Computed values

Task: estimate the r2SCAN meta-GGA result for phosphorus substituting for germanium (next to 3 Si and 1 Sn) in Sn3Ge2Si7 (space group Pm, monoclinic) (sublattice concentration 1/8).
Answer: a-axis lattice constant 7.086 Å, lattice parameter b 4.069 Å, lattice parameter c 9.859 Å, mean dopant–neighbour distance over the 4 closest atoms 2.428 Å and lattice volume change on a per-atom basis -0.345 %

Q: What does HSE06 hybrid DFT give for Pb4SnSe2Te3 (space group Imm2, orthorhombic)?
A: The a-axis lattice constant is 4.477 Å, the lattice parameter b is 6.383 Å, the lattice parameter c is 22.46 Å, the D_calc is 7.700 g/cm3, the average distance from each atom to its closest neighbor is 3.113 Å and the shortest interatomic distance is 3.011 Å.

Task: estimate the r2SCAN meta-GGA result for tellurium substituting for phosphorus (4-fold site) in MgP2 (space group Cmce, orthorhombic) (sublattice concentration 1/24).
Answer: a-axis lattice constant 7.543 Å, lattice parameter b 8.386 Å, lattice parameter c 10.92 Å, mean dopant–neighbour distance over the 2 closest atoms 2.577 Å and lattice volume change on a per-atom basis 2.264 %

Task: estimate the r2SCAN meta-GGA result for Hf substituting for Ca in CaMgSn6 (space group P4/mmm) (1 in 4).
Answer: a-axis lattice constant 4.706 Å, lattice parameter c 9.344 Å, mean dopant–neighbour distance over the 12 closest atoms 3.212 Å and lattice volume change on a per-atom basis -0.868 %

Task: estimate the r2SCAN meta-GGA result for Ir7Rh2 (space group P-31m, trigonal).
Answer: a-axis lattice constant 4.695 Å, lattice parameter c 6.642 Å, D_calc 20.31 g/cm3, average distance from each atom to its closest neighbor 2.702 Å and shortest interatomic distance 2.698 Å

Q: What does r2SCAN meta-GGA give for BaCaNi (space group P21/m, monoclinic)?
A: The a-axis lattice constant is 6.131 Å, the lattice parameter b is 4.196 Å, the lattice parameter c is 8.369 Å, the D_calc is 3.702 g/cm3, the average distance from each atom to its closest neighbor is 2.821 Å and the lattice angle β of the conventional cell is 100.3 deg.

Task: estimate the r2SCAN meta-GGA result for aluminum substituting for zinc in LaIrZn (space group P31m, trigonal) (sublattice concentration 1/9).
Answer: a-axis lattice constant 7.303 Å, lattice parameter c 4.071 Å, mean dopant–neighbour distance over the 12 closest atoms 3.038 Å and lattice volume change on a per-atom basis 0.291 %

Task: estimate the r2SCAN meta-GGA result for bismuth substituting for cadmium in CdAl2SnO6 (space group P-3m1, trigonal) (sublattice concentration 1/4).
Answer: a-axis lattice constant 3.254 Å, lattice parameter c 12.49 Å, mean dopant–neighbour distance over the 6 closest atoms 2.327 Å and lattice volume change on a per-atom basis -2.865 %